Simulation summary

Compound; Symmetry; System; Method; Remark; Substitution energy [eV]
SnHgNa2Se4; I-4, No. 82; Ag_Hg center, 1/4 substitution; PBEsol+D3; doubtful: it includes the strain energy of another functional's geometry; 0.63
rocksalt indium arsenide; Fm-3m, No. 225; Ni_In center, 1/16 substitution; r²SCAN; doubtful; 0.44
PtY2Si3; P6/mmm, No. 191; Co_Pt center, 1/4 substitution; PET-OMat-S (machine-learned potential); -; 1.25
SnRhZr; P-62c, No. 190; Bi_Sn center, 1/12 substitution; DFT-LDA; doubtful: it includes the strain energy of another functional's geometry; 0.97
CoPt3Ni2Si6; P4mm; Fe substituting for Ni (site 1 of 2), 1 in 8; PET-OMat-S (machine-learned potential); -; 0.11
ZnLiKO2; C2/m, No. 12; Cd_Zn center, 1/6 substitution; r²SCAN; -; 1.24
Pd12CuIn3; P4/mmm; Sn substituting for In (site 1 of 2), 1 in 6; r²SCAN; -; -0.08
Cu2Rb2STe; Amm2, No. 38; As_S center, 1/6 substitution; SOGGA; doubtful: it includes the strain energy of another functional's geometry; 2.29